Crystal & Symmetry & Case & Theory & Near-Fermi-level density of states (DOS, window half-width ≈ 0.2 eV) [states/eV per atom] \\
\hline
(11-20)-oriented AgSnBi surface & R-3m, rhombohedral & 9.0 Å film & hybrid DFT (HSE06) & 0.349 \\
(10-11)-oriented Ba$_{4}$Zn$_{2}$In surface & R-3m, rhombohedral & 4.9 Å film & r²SCAN+SOC & 1.230 \\